Within r2SCAN, Li3Mn2HfSe6 in C2/m is found to have a principal component of the electric field gradient at the manganese site of -0.24 ×10²¹ V/m², a Mn quadrupolar asymmetry parameter η_Q of 0.06, an absolute value of the nuclear quadrupole coupling constant of manganese of 1.91 MHz, a highest-frequency Mn NQR line of 0.572 MHz, a principal component of the electric field gradient at the hafnium site of -1.30 ×10²¹ V/m² and a Hf quadrupolar asymmetry parameter η_Q of 0.53.